[DFT-PBEsol] tetragonal scandium zirconium magnesium nitride ScZr2MgN in P4/mmm, #123 (remark: without LO-TO splitting): maximum zone-center phonon frequency (no LO-TO splitting) = 530 1/cm
[r2SCAN+rVV10] monoclinic Br2PtS in P2_1/m, #11: volume = 25 Å^3/atom
[DFT-PBEsol] monoclinic BrFr2I3Tl2 in Pm, #6, -1% uniaxial deformation along [001]: softest optical mode frequency at q = 0 (negative if unstable) = 11.48 1/cm
[hybrid DFT (HSE06)] monoclinic Zr-Cu-Pd-Al compound Zr2CuPdAl2 in C2/m, #12: total magnetic moment per atom = 0.4 μB per atom
[rVV10] rhombohedral hafnium molybdenum sulfide HfMoS4 in R3m, #160: enthalpy of formation = -1.2 eV per atom
[rev-vdW-DF2] tetragonal Ge5S2Se3 in I4/mmm, #139: softest optical mode frequency at q = 0 (negative if unstable) = -118.6 1/cm
[WC] monoclinic BrTeTl3 in C2/m, #12, -3% equibiaxial strain in (100): volume = 34 Å^3/atom
[hybrid DFT (HSE06)] Co2NiSi3P6 in C2 (remark: doubtful): calculated energy gap = 0.3 eV